Computed values

Compound  Space group  Case  Method  Remark  Result  lab value
YSc2N3  C2/m, No. 12  neutral Sc interstitial, 24-atom cell, from the pure elements  DFT-PBE  -  defect formation energy 6.3 eV  -
TiVSi4  Pm, No. 6  -  PET-OMat-S (machine-learned potential)  -  mean atomic volume 14 Å3/atom  -
WMo  -  (010) film, about 9 Å thick ({110} on the underlying cubic axes), with Ru for the outermost Mo  DFT-PBE  -  work function Φ 4.7 eV  -
tetragonal platinum(II) sulfide  -  -  DFT-r2SCAN  -  unit-cell edge length a 3.496 Å; unit-cell edge length c 6.111 Å; volumetric mass density 10.10 g/cm3; average nearest-neighbor distance ⟨d_NN⟩ 2.322 Å; shortest nearest-neighbor distance 2.322 Å  a = 3.477 Å (tetragonal), density = 10.04 g/cm³ (cooperite, tetragonal)
fcc palladium  -  Pt at a substitutional site, 1 in 27  DFT-PBEsol  -  unit-cell edge length a 3.878 Å; doped-site bond distance d_avg, averaged over the 12 nearest neighbours 2.742 Å; ΔV_atom/V_atom 0.089 %  -
AlB2P3(11-20) surface  P3m1, No. 156  8.5 Å film  DFT-PBE  -  VBM depth below vacuum 5.2 eV  -
GaAl4Sb5  Imm2  Te substituting for Sb (next to 4 Al), 10% Te  DFT-r2SCAN  -  unit-cell edge length a 4.426 Å; unit-cell parameter b 21.78 Å; unit-cell edge length c 6.149 Å; doped-site bond distance d_avg, averaged over the 4 nearest neighbours 2.764 Å; ΔV_atom/V_atom 0.756 %  -
CdZn3O4  P3m1, No. 156  neutral Li at an interstitial site, 32-atom cell, from the pure elements  PBE+D4  doubtful: it includes the strain energy of another functional's geometry  defect formation energy -1.1 eV  -
In3Ga3As2P4  Cm, No. 8  -  PBE+D3(BJ)  -  calculated VBM–CBM gap 0.4 eV  -
Au  Fm-3m  (111) surface, 16.5 Å film  SevenNet-0 (machine-learned potential)  -  surface energy σ 0.7 J/m²  Au (fcc, Fm-3m): mean surface energy = 1.4 J/m²
titanium orthosilicate  Pmn21, No. 31  -  rigid-ion Morse (force field)  -  mean atomic volume 9 Å3/atom  -
ScInAl2S6  R3, No. 146  -  DFT-r2SCAN  -  unit-cell edge length a 6.298 Å; unit-cell edge length c 16.95 Å  -